Simulation summary

| compound | system | method | remark | result |
|---|---|---|---|---|
| free-standing (110) slab of polar orthorhombic (Pca21) ZrO2 with 8 cation layers | clean slab at +1.5% equibiaxial strain, polar axis along [001] | r2SCAN+rVV10 | not checked against measurements | effective coordination number (ECoN) of cation layer 1, counted from the surface (average of the two surfaces) 5.1; effective coordination number (ECoN) of cation layer 2, counted from the surface (average of the two surfaces) 6.5; effective coordination number (ECoN) of cation layer 3, counted from the surface (average of the two surfaces) 6.8; effective coordination number (ECoN) of cation layer 4, counted from the surface (average of the two surfaces) 6.7 |
| isolated slab of 6 cation layers cleaved from bulk rutile TiO2 (P42/mnm) along the (100) plane | (2×2) cell, 8 H2O(ads)/54 Å² on each side | r2SCAN+rVV10 | not checked against measurements | effective coordination number (ECoN) of cation layer 1, counted from the surface (average of the two surfaces) 5.5; effective coordination number (ECoN) of cation layer 2, counted from the surface (average of the two surfaces) 5.8; effective coordination number (ECoN) of cation layer 3, counted from the surface (average of the two surfaces) 5.9 |
| free-standing (101) slab of polar orthorhombic (Pca21) HfO2 with 4 cation layers | 1 O²⁻ relocated to the positive face from the negative face for every 73 Å², 1 by 2 surface cell, polar direction parallel to c | r2SCAN+rVV10 | not checked against measurements; it may have no barrier to the lower form; only metastable | effective coordination number (ECoN) of cation layer 1 from the positive polar face 4.8; effective coordination number (ECoN) of cation layer 2 from the positive polar face 6.4; effective coordination number (ECoN) of cation layer 3 from the positive polar face 6.4; effective coordination number (ECoN) of cation layer 4 from the positive polar face 4.9 |
| a free-standing (010) film of 4 cation layers cut from polar orthorhombic (Pca21) Hf0.5Zr0.5O2 | polar axis c, Hf and Zr in alternate planes, bare | r2SCAN+rVV10 | not checked against measurements | effective coordination number (ECoN) of cation layer 1, counted from the surface (average of the two surfaces) 5.4; effective coordination number (ECoN) of cation layer 2, counted from the surface (average of the two surfaces) 6.8 |
| a free-standing (110) film of 9 cation layers cut from rock salt (Fm-3m) ZnO | bare | r2SCAN+rVV10 | not checked against measurements | effective coordination number (ECoN) of cation layer 1, counted from the surface (average of the two surfaces) 3.9; effective coordination number (ECoN) of cation layer 2, counted from the surface (average of the two surfaces) 5.8; effective coordination number (ECoN) of cation layer 3, counted from the surface (average of the two surfaces) 6.0; effective coordination number (ECoN) of cation layer 4, counted from the surface (average of the two surfaces) 6.0; effective coordination number (ECoN) of cation layer 5, counted from the surface (average of the two surfaces) 6.0 |
| isolated slab of 6 cation layers cleaved from bulk rutile SnO2 (P42/mnm) along the (100) plane | (2×1) cell, 2 HCl(ads)/30 Å² on each side | r2SCAN+rVV10 | not checked against measurements | effective coordination number (ECoN) of cation layer 1, counted from the surface (average of the two surfaces) 5.9; effective coordination number (ECoN) of cation layer 2, counted from the surface (average of the two surfaces) 6.0; effective coordination number (ECoN) of cation layer 3, counted from the surface (average of the two surfaces) 6.0 |
| isolated slab of 3 cation layers cleaved from bulk α-Ga2O3 (corundum, R-3c) along the (11-20) plane | Miller indices referred to a 5.0 × 5.0 × 13.4 Å cell, clean surface | r2SCAN+rVV10 | not checked against measurements; it may have no barrier to the lower form; only metastable | effective coordination number (ECoN) of cation layer 1, counted from the surface (average of the two surfaces) 4.5; effective coordination number (ECoN) of cation layer 2, counted from the surface (average of the two surfaces) 5.4 |